When polar orthorhombic (Pca21) Hf0.5Zr0.5O2 with Gd on 6.25% of the cation sites and compensating vacancies on 1.56% of the O sites (clamped to the polar phase's (001) plane at -3% biaxial strain, in its own lowest orientation, one quasi-random Hf15Zr15Gd2O63 cell) is calculated with HSE06 on r²SCAN+rVV10 geometries (remark: not checked against measurements; 4f levels left out), the highest filled level relative to the polar Pca21 film's (aligned at the anions) is -0.15 eV and the lowest empty level relative to the polar Pca21 film's (aligned at the anions) is -0.08 eV.
We ran GGA-PBEsol on the rutile modification of TiO2 ((100) film at -2% biaxial strain, space group Pnnm, the ideal rutile cell's axes, single domain at 0 K and fixed strain) (remark: the same calculation in r2SCAN+rVV10 missed its lab check; undoped rutile TiO2 comes out much too soft) and found that its mean static permittivity is 260, its static permittivity normal to the film is 312, its static permittivity along a is 312, its static permittivity along b is 161 and its static permittivity along c is 308.
We ran r²SCAN on an In atom (bonded to 6 O; 3.89 Å from the defect) at an O vacancy (charge 0; the missing O was bonded to 2 In and 1 Ga; nearest metals Ga at 1.6 Å, In at 1.7 Å, In at 2.2 Å, Zn at 3.8 Å and In at 3.9 Å) in amorphous oxide with a metal composition of In:Ga:Zn = 2:1:1 (remark: not checked against measurements; a learned potential made the glass; with the core hole its sign may differ) and found that its initial-state In 1s binding-energy shift (relative to its element's mean in the defect-free film) is 0.26 eV and its initial-state In 1s binding-energy shift (relative to the same atom without the defect) is 0.06 eV.
We ran r²SCAN on the tetragonal (P42/nmc) phase of ZrO2 doped with La on 12.5% of cation sites, with 3.12% of the O sites vacant for charge compensation (coherent with the (111) plane of the polar phase at 0% biaxial strain, in its own most stable orientation, one SQS supercell (Zr28La4O62)) (remark: not checked against measurements; the tetragonal cell is distorted, and is tetragonal only on average) and found that its mean optical permittivity is 4.97.
We ran HSE06 on r²SCAN geometries on an O atom (bonded to 2 In, 1 Ga and 1 Zn; 3.29 Å from the defect) at an O vacancy (charge 0; the missing O was bonded to 3 In and 1 Ga; nearest metals Ga at 1.4 Å, In at 1.9 Å, In at 2.2 Å, In at 2.6 Å and Ga at 3.4 Å) in InGaZnO4 with an amorphous structure (remark: such values missed their lab check; a learned potential made the glass) and found that its quadrupole coupling C_Q of ¹⁷O is -1.77 MHz.
We ran B2GP-PLYP-D3(BJ)//ωB97X-D3(BJ) on the electron-induced loss of a singly charged chlorine cation from gas-phase SnF3Cl leaving neutral SnF3 and 2 free electrons (remark: not checked against measurements) and found that its thermochemical threshold energy at 0 K is 16.40 eV.
We ran PBEsol on HSE06 geometries on interstitial Os in diamond cubic Si (Fd-3m) (charge 0, spin 1, about Td symmetry, nucleus: Si with 4 Si at 2.35 to 2.36 Å, 8.17 Å from the atom with the most spin, mean of 12 alike) and found that its net spin on the atom (in its Voronoi cell) is 0.005 electrons.
We ran PBEsol on rescaled r²SCAN geometries on a freestanding (001) thin film (t = 0.99 nm) of Ru2Si (Pnma) (16-atomic-layer slab, both surfaces Si-terminated, unrelaxed spacing of 0.24 Å to the subsurface Ru layer, T = 300 K, transport along [010]) (remark: not checked against measurements) and found that its ballistic conductance per width (Fermi level shifted by -0.2 eV) is 9.82 G₀/nm, its ballistic conductance per width (Fermi level shifted by -0.1 eV) is 10.1 G₀/nm, its ballistic conductance per width (Fermi level shifted by +0.1 eV) is 8.67 G₀/nm and its ballistic conductance per width (Fermi level shifted by +0.2 eV) is 9.43 G₀/nm.